Compound, Space group, System, Functional, ¹³C hyperfine tensor eigenvalue with the smallest absolute value [MHz], Middle principal component of the carbon-13 HFC tensor (ordered by magnitude) [MHz], Largest-magnitude principal value of the ¹³C hyperfine tensor [MHz], Core-polarization correction to the ¹³C Fermi-contact hyperfine coupling [MHz]
C, Fd-3m, "Be on C's site next to S on C's site, charge -1, spin 1/2, about Cs symmetry, nucleus: C with 3 C at 1.50 to 1.54 Å and 1 S at 1.78 Å, 1.78 Å from the atom with the most spin", hybrid DFT (HSE06), 154, 154, 183, -8.07
4H-SiC, P63mc, "Ga on Si's site next to a vacancy of C, 4H polytype, charge 0, spin 1/2, on the hexagonal site of Si and the quasi-cubic site of C, about Cs symmetry, nucleus: C with 4 Si at 1.88 to 1.91 Å, 1.89 Å from the atom with the most spin", hybrid DFT (HSE06), 21.9, 22.3, 28.8, -1.44